r2SCAN meta-GGA run on SnMgSSe, sheet, +1.5% biaxial strain in its plane finished: hole effective mass (harmonic mean over directions) = 1.486 m0, strain energy = 4.840 meV per atom, mean in-plane stress (σ_xx + σ_yy)/2 (negative in compression) = 1.452 N/m
GLLB-SC run on ordered Ba₀.₅Sr₀.₅GeSe₂ (No. 10) (remark: doubtful) finished: hole effective mass (harmonic mean over directions) = 0.605 m0